First-principles data

Compound, Space group, Method, Magnetic moment [μB/atom]
MnFe3Ni, Fmm2, LDA, 1.43
TiCo2Al2, R3m, r²SCAN, 0.38